surface reaction Zn(C2H5)2_ads → Zn(C2H5)_ads + C2H5_ads on Mo(110) with a F precoverage of 10.7 × 10¹⁴ atoms/cm², 1.12 nm² cell; rev-vdW-DF2 (remark: this method missed its lab check on clean surfaces' barriers; the layer rearranges into a higher form than its reference, and a lower one may exist; an adsorbed state may be short-lived; the layer has a lower arrangement that the search missed; no saddle, as the path falls straight to the products); forward barrier on the proposed reaction coordinate, measured from the adsorbed reactant: 0.21 eV
reaction N2O* → NO* + N* on Ir(111) precovered with 1.9 hfac per nm², 1.61 nm² cell, hfac: hexafluoroacetylacetonate; rev-vdW-DF2 (remark: this method missed its lab check on clean surfaces' barriers; the barrier may be far too high, as the top wasn't joined to the reactant; no saddle, as the path falls straight to the products); forward barrier on the proposed reaction coordinate, measured from the adsorbed reactant: 0.30 eV; energy at the proposed path's maximum minus that of the non-interacting adsorbed products: 1.56 eV; energy of the highest point on the proposed path relative to the gas-phase reactant: -0.14 eV
decomposition of surface-bound Co(CO)3 to surface-bound Co(CO)2 and CO on silicon-terminated CoSi2(111); rev-vdW-DF2 (remark: this method missed its lab check; the barrier may be far too high, as the top wasn't joined to the reactant; no saddle, as the path falls straight to the products); forward barrier on the proposed reaction coordinate, measured from the adsorbed reactant: 0.46 eV
reaction Zr(CH3C(CH2)CH3)Cp2Cl* → ZrCp2Cl* + CH3C(CH2)CH3* on Al-terminated D023-ZrAl3(110); optB88-vdW//rev-vdW-DF2 (remark: the same calculation in rev-vdW-DF2 missed its lab check; no saddle was found on the path); forward barrier on the proposed reaction coordinate, measured from the adsorbed reactant: 0.21 eV